When Al6ScY2Zn6 [#69] is calculated with LDA, the density of states within about 0.4 eV of the Fermi level is 0.293 states/eV per atom.
We ran PBEsol on PoZr [#194] (+1% [1-100] uniaxial strain) and found that its lowest optical phonon at the zone centre (negative if imaginary) is 92.51 cm⁻¹.